First-principles data

ScH2F [P4/mmm] by PET-MAD-S 1.6 (machine-learned potential) => cell volume per atom 15.3 Å^3/atom
SnWO5 [I4mm], at 3 GPa by DFT-LDA => cell volume per atom 17.7 Å^3/atom